Compound; Space group; System; Functional; Remark; Result
As₄S₄; C2/c; -; r2SCAN+D4; -; energy of a vacancy of S in a face 0.90 eV
RhNi₆Zr₂(111) surface; C2/m; -; DFT-r2SCAN; -; surface energy 2.36 J/m²
Mn₂Hg₂O₇; Fd3̄m; -; DFT-r2SCAN; -; magnetic moment 0.36 μB per atom
BaMgSn; P4/nmm; -; DFT-r2SCAN; -; volume 33.3 Å³ per atom
Al₂Ru₂CoTi; P3m1; -; DFT-r2SCAN; -; "shear modulus 122 GPa; Young's modulus 307 GPa"
CsPd2As2; C2/m; -; DFT-PBEsol; -; volume 25.7 Å³ per atom
B₃AsO₆; C2; -; r2SCAN+rVV10; -; magnetic moment 0.00 μB per atom
Hf₃GeSi₅(023) surface; Cmcm; -; DFT-r2SCAN; -; work function 4.81 eV
Be₄Si₃BC₃N; P3m1; hydrogen interstitial defect (Hᵢ); the study of a defect (r2SCAN, against HSE06's band edges); -; defect's formation energy in mid-gap, under the growth that favours it 2.32 eV
Au₂Ti₃B₄; P3̄m1; -; DFT-r2SCAN; -; formation energy -0.83 eV per atom
CuGd₁₅Si₈O₄₀; P1; -; DFT-r2SCAN; the magnetic order is undecided; "largest atomic moment 6.88 μB; magnetisation 0.27 T; lead of parallel spins over the best other order -5 meV per magnetic atom"
CdCoS2; Pna21; -; r2SCAN+rVV10; -; "largest atomic moment 2.25 μB; magnetisation 0.00 T; lead of parallel spins over the best other order -111.4 meV per magnetic atom"
Zr₁₂Sc₈KC₁₆S₂Cl₆; C2/m; -; DFT-r2SCAN; -; "density 4.36 g/cm³; energy above competing phases 64 meV/atom; cohesive energy 6.58 eV/atom; states at Fermi level 0.13 per eV per atom"
Cs4NaSnWO3F9; R3m; -; derived from HSE06, and from the study of self-trapping (r2SCAN, with the carrier's self-interaction removed), with any spin-orbit correction; -; computed band gap, with any spin-orbit shift, less the depth of the self-trapped electron's level 1.46 eV
AlRbSi(001) surface; P4/nmm; -; DFT-r2SCAN; -; surface energy 0.06 J/m²
Fe₄BAs₂; I4/mcm; -; r2SCAN, with faces that a learned potential relaxed and DFT didn't; -; formation energy of a 5 nm particle, from slabs that a learned potential relaxed and DFT didn't 0.035 eV per atom
Cs2AgScF6; Fm-3m; -; r2SCAN+rVV10; -; computed band gap 4.21 eV
Ti₄Sc₅N₇; C2/m; dilute O impurity; DFT-r2SCAN; -; "heat of solution of O on N's site -6.48 eV; heat of solution of O on N's site at saturation 0.53 eV; change of volume by one atom of O on N's site -1.1 Å³"
NpZrN2; R-3m; -; DFT-r2SCAN; -; formation energy -1.80 eV per atom
Pd₅Te; C2/m; -; DFT-r2SCAN; -; bulk modulus 146 GPa
Ta₃Zr₂MgC₆; P3̄m1; -; DFT-r2SCAN; -; magnetic moment 0.00 μB per atom
Au₂Ti₂C; P3̄m1; -; DFT-r2SCAN; -; computed band gap 0.00 eV
Ca₂GeSe₄; Pnma; -; r2SCAN+rVV10; -; formation energy -1.45 eV per atom
Sc5Hf2Ta3Os10; I4/mmm; (112) surface; DFT-PBEsol; -; work function 3.78 eV